Relaxed structures from a DFT study of the reaction O-HfCl3* + AcOH → O-HfCl2(OAc)* + HCl (co-reactant's ligand exchange; following O-H* + HfCl4 → O-HfCl3* + HCl; the grafted Hf is bonded to one O and one OH of the surface) on α-cristobalite SiO2(101) with 4.9 single silanols per nm²

They can include metastable forms and reference structures, such as a clean host or a free molecule. Learned potentials proposed many of the starting structures, and made any amorphous part.

A slab (C2Cl3H19HfO66Si32), relaxed in r2SCAN+rVV10 with the first 40 atoms held:
123
Lattice="12.8567 0 0 -2.0524 12.6918 0 0 0 27.5" pbc="T T F"
H 7.08 2.814 6
H 3.353 5.987 6
H -0.375 9.16 6
H 8.755 12.333 6
H 1.73 0.184 6.474
H 10.859 3.357 6.474
H 7.132 6.53 6.474
H 3.405 9.703 6.474
O 5.86 1.102 7.332
O 2.133 4.275 7.332
O 11.262 7.448 7.332
O 7.535 10.621 7.332
Si 6.589 2.542 7.355
Si 2.862 5.715 7.355
Si -0.866 8.888 7.355
Si 8.264 12.061 7.355
Si 2.254 0.295 7.843
O 9.267 0.518 7.773
Si 11.383 3.467 7.843
O 5.539 3.691 7.773
Si 7.656 6.64 7.843
O 1.812 6.864 7.773
Si 3.929 9.813 7.843
O 10.941 10.037 7.773
O 0 2.816 7.898
O 9.129 5.989 7.898
O 5.402 9.162 7.898
O 1.675 12.335 7.898
Si 5.232 0.017 8.345
O 2.383 1.84 8.29
Si 1.505 3.19 8.345
O 11.512 5.013 8.29
Si 10.634 6.363 8.345
O 7.785 8.186 8.29
Si 6.907 9.536 8.345
O 4.058 11.358 8.29
O 7.806 2.577 8.414
O 4.078 5.75 8.414
O 0.351 8.923 8.414
O 9.481 12.096 8.414
Si 5.377 4.889 8.848
Si 1.652 8.062 8.85
Si 9.106 1.72 8.856
O 10.407 2.677 8.863
O 6.677 5.85 8.864
O 2.952 9.022 8.863
Si 10.782 11.237 8.858
O -0.777 12.197 8.861
O 5.215 0.684 9.815
O 1.507 3.855 9.81
O 10.648 7.012 9.822
O 6.921 10.186 9.82
O 5.187 4.283 10.333
O 1.492 7.446 10.336
O 8.927 1.162 10.366
O 10.617 10.667 10.363
Si 4.523 0.503 11.261
O 0.03 2.242 11.257
Si 0.823 3.654 11.25
O 9.154 5.406 11.257
Si 9.96 6.811 11.263
O 5.418 8.616 11.29
Si 6.237 10.012 11.262
O 1.645 11.805 11.255
O 3.557 1.747 11.609
O -0.185 4.882 11.561
O 8.959 8.042 11.571
O 5.24 11.247 11.551
Si 9.389 1.405 11.904
Si 5.649 4.553 11.86
Si 1.926 7.751 11.867
Si 11.069 10.914 11.905
O 5.781 6.143 12.118
O 2.039 9.333 12.106
O 10.853 0.805 12.192
O 7.114 3.95 12.151
O 3.388 7.15 12.222
O -0.327 10.314 12.219
O -1.689 12.491 12.231
O 9.494 2.977 12.255
O 5.712 0.499 12.364
Si 12.409 1.182 12.398
O 1.983 3.716 12.367
Si 8.655 4.349 12.387
O 11.113 6.835 12.401
Si 4.952 7.495 12.356
O 7.397 10.029 12.388
Si 1.236 10.709 12.386
Si -0.405 5.985 12.728
Si 8.719 9.155 12.728
Si 4.984 12.356 12.699
Si 3.3 2.862 12.767
O 4.582 3.851 12.845
O 0.852 7.007 12.829
O 9.99 10.143 12.841
O 8.32 0.628 12.853
O 1.664 11.297 13.816
O -0.181 1.85 13.856
O 8.874 5.027 13.852
O 5.256 8.037 13.878
H 6.186 8.169 14.128
O 8.318 8.411 14.124
O 4.631 11.562 14.107
H 0.729 1.804 14.188
O 2.885 2.206 14.181
H 9.762 4.949 14.225
O -0.706 5.259 14.154
H -0.311 4.393 14.311
H 8.735 7.566 14.327
H 3.546 1.746 14.733
H 5.336 11.294 14.718
H 4.211 7.547 15.039
O 2.504 9.068 15.117
Hf 2.688 11.192 15.492
O 3.485 7.141 15.598
C 2.482 7.956 15.678
H 0.467 7.386 15.751
Cl 5.06 0.857 15.894
C 1.306 7.48 16.443
Cl 4.604 10.432 16.802
H 1.505 6.524 16.918
Cl 0.964 11.026 17.078
H 1.032 8.242 17.175

A slab (C2Cl3H19HfO66Si32), relaxed in r2SCAN+rVV10 with the first 40 atoms held:
123
Lattice="12.8567 0 0 -2.0524 12.6918 0 0 0 27.5" pbc="T T F"
H 7.08 2.814 6
H 3.353 5.987 6
H -0.375 9.16 6
H 8.755 12.333 6
H 1.73 0.184 6.474
H 10.859 3.357 6.474
H 7.132 6.53 6.474
H 3.405 9.703 6.474
O 5.86 1.102 7.332
O 2.133 4.275 7.332
O 11.262 7.448 7.332
O 7.535 10.621 7.332
Si 6.589 2.542 7.355
Si 2.862 5.715 7.355
Si -0.866 8.888 7.355
Si 8.264 12.061 7.355
Si 2.254 0.295 7.843
O 9.267 0.518 7.773
Si 11.383 3.467 7.843
O 5.539 3.691 7.773
Si 7.656 6.64 7.843
O 1.812 6.864 7.773
Si 3.929 9.813 7.843
O 10.941 10.037 7.773
O 0 2.816 7.898
O 9.129 5.989 7.898
O 5.402 9.162 7.898
O 1.675 12.335 7.898
Si 5.232 0.017 8.345
O 2.383 1.84 8.29
Si 1.505 3.19 8.345
O 11.512 5.013 8.29
Si 10.634 6.363 8.345
O 7.785 8.186 8.29
Si 6.907 9.536 8.345
O 4.058 11.358 8.29
O 7.806 2.577 8.414
O 4.078 5.75 8.414
O 0.351 8.923 8.414
O 9.481 12.096 8.414
Si 1.651 8.062 8.847
Si 9.106 1.72 8.855
O 10.407 2.676 8.864
Si 5.377 4.891 8.851
O 6.679 5.848 8.863
O 2.95 9.022 8.863
Si 10.784 11.238 8.858
O -0.776 12.198 8.861
O 5.212 0.672 9.822
O 1.517 3.856 9.808
O 10.649 7.004 9.826
O 6.928 10.18 9.823
O 5.185 4.302 10.343
O 1.466 7.441 10.325
O 8.924 1.162 10.365
O 10.63 10.673 10.367
O 0.046 2.22 11.233
Si 0.825 3.641 11.24
Si 4.528 0.488 11.271
O 9.152 5.392 11.255
Si 9.962 6.796 11.267
O 5.419 8.586 11.265
Si 6.241 9.977 11.262
O 1.654 11.788 11.282
O -0.199 4.852 11.549
O 3.564 1.73 11.625
O 8.967 8.028 11.582
O 5.244 11.217 11.554
Si 9.391 1.399 11.9
Si 5.647 4.566 11.873
Si 1.922 7.721 11.853
Si 11.072 10.912 11.913
O 2.037 9.302 12.111
O 10.859 0.804 12.18
O 7.107 3.942 12.153
O 5.787 6.144 12.17
O 3.386 7.11 12.157
O -0.325 10.31 12.24
O 9.487 2.967 12.267
O -1.683 12.487 12.252
O 5.72 0.478 12.372
Si 12.414 1.18 12.386
O 1.98 3.704 12.363
Si 8.648 4.341 12.389
O 11.112 6.803 12.408
Si 4.937 7.5 12.374
O 7.394 9.998 12.396
Si 1.243 10.677 12.398
Si -0.404 5.952 12.724
Si 8.725 9.137 12.742
Si 4.997 12.336 12.688
O 8.331 0.606 12.848
Si 3.299 2.858 12.768
O 0.85 6.973 12.814
O 9.985 10.145 12.838
O 4.577 3.849 12.851
O -0.187 1.883 13.834
O 1.695 11.238 13.839
O 8.866 5.023 13.853
O 5.152 8.093 13.867
O -0.667 5.199 14.145
O 4.65 11.547 14.111
H 0.721 1.838 14.173
O 2.878 2.213 14.188
H -0.39 4.277 14.216
H 9.753 4.952 14.227
H 6.057 8.161 14.198
O 8.373 8.404 14.15
H 8.749 7.534 14.317
H 3.096 6.629 14.629
H 3.539 1.751 14.737
H 5.373 11.211 14.664
O 2.482 9.026 15.257
H 1.625 6.112 15.492
Hf 2.772 11.199 15.474
C 2.572 6.649 15.576
Cl 5.083 0.866 15.877
C 2.286 8.043 15.991
H 3.158 6.16 16.355
Cl 4.648 10.432 16.812
Cl 1.049 11.099 17.139
O 1.791 8.153 17.193
H 1.564 9.101 17.373

A slab (C2Cl3H19HfO66Si32), relaxed in r2SCAN+rVV10 with the first 40 atoms held:
123
Lattice="12.8567 0 0 -2.0524 12.6918 0 0 0 27.5" pbc="T T F"
H 7.08 2.814 6
H 3.353 5.987 6
H -0.375 9.16 6
H 8.755 12.333 6
H 1.73 0.184 6.474
H 10.859 3.357 6.474
H 7.132 6.53 6.474
H 3.405 9.703 6.474
O 5.86 1.102 7.332
O 2.133 4.275 7.332
O 11.262 7.448 7.332
O 7.535 10.621 7.332
Si 6.589 2.542 7.355
Si 2.862 5.715 7.355
Si -0.866 8.888 7.355
Si 8.264 12.061 7.355
Si 2.254 0.294 7.843
O 9.266 0.518 7.774
Si 11.383 3.467 7.843
O 5.539 3.691 7.774
Si 7.656 6.64 7.843
O 1.812 6.864 7.774
Si 3.929 9.813 7.843
O 10.942 10.037 7.774
O 0 2.816 7.898
O 9.129 5.989 7.898
O 5.402 9.162 7.898
O 1.675 12.335 7.898
Si 5.232 0.017 8.345
O 2.383 1.84 8.29
Si 1.505 3.19 8.345
O 11.512 5.013 8.29
Si 10.634 6.363 8.345
O 7.785 8.186 8.29
Si 6.907 9.536 8.345
O 4.058 11.358 8.29
O 7.806 2.577 8.414
O 4.078 5.75 8.414
O 0.351 8.923 8.414
O 9.48 12.096 8.414
Si 5.376 4.89 8.85
Si 1.653 8.063 8.847
Si 9.106 1.72 8.854
O 10.407 2.676 8.864
O 6.677 5.848 8.864
O 2.951 9.024 8.862
Si 10.784 11.238 8.858
O -0.776 12.199 8.86
O 5.21 0.673 9.822
O 1.511 3.866 9.803
O 10.64 7.005 9.827
O 6.919 10.184 9.821
O 5.182 4.284 10.334
O 1.49 7.448 10.331
O 8.927 1.153 10.361
O 10.639 10.669 10.366
O 0.042 2.241 11.24
Si 0.82 3.661 11.238
Si 4.531 0.501 11.275
O 9.141 5.414 11.278
Si 9.956 6.813 11.273
O 5.414 8.603 11.282
Si 6.235 9.994 11.264
O 1.658 11.802 11.304
O -0.201 4.875 11.549
O 3.565 1.745 11.621
O 8.97 8.054 11.587
O 5.236 11.233 11.555
Si 9.401 1.402 11.892
Si 5.651 4.556 11.86
Si 1.934 7.735 11.861
Si 11.085 10.924 11.909
O 7.109 3.931 12.143
O 5.793 6.14 12.122
O 2.048 9.316 12.122
O 10.867 0.803 12.175
O 9.5 2.974 12.237
O 3.395 7.127 12.199
O -1.667 12.502 12.228
O -0.316 10.32 12.252
O 5.726 0.498 12.373
Si 12.42 1.188 12.385
O 1.984 3.732 12.353
Si 8.647 4.337 12.391
O 11.111 6.827 12.41
Si 4.957 7.493 12.376
O 7.395 10.025 12.389
Si 1.252 10.689 12.418
Si -0.406 5.974 12.724
Si 8.727 9.172 12.738
Si 5.002 12.354 12.691
O 8.34 0.62 12.847
Si 3.294 2.874 12.761
O 4.577 3.86 12.849
O 0.852 6.99 12.809
O 9.994 10.169 12.839
O -0.18 1.868 13.84
O 8.854 4.977 13.871
O 5.238 8.036 13.88
O 1.703 11.237 13.865
O -0.679 5.234 14.148
O 4.677 11.572 14.122
H 0.73 1.831 14.172
O 2.856 2.234 14.177
H 9.739 4.904 14.249
H 6.165 8.098 14.154
O 8.351 8.46 14.154
H -0.329 4.343 14.266
H 8.864 7.7 14.442
H 2.935 6.436 14.568
H 3.511 1.768 14.731
H 5.407 11.4 14.737
O 2.885 9.092 15.277
H 1.525 6.851 15.519
Hf 2.775 11.238 15.5
C 2.608 6.74 15.564
Cl 5.033 0.92 15.859
C 3.222 8.051 15.88
H 2.899 5.989 16.291
O 4.104 8.042 16.828
H 4.453 8.97 16.966
Cl 4.809 10.907 16.964
Cl 1.127 10.902 17.121
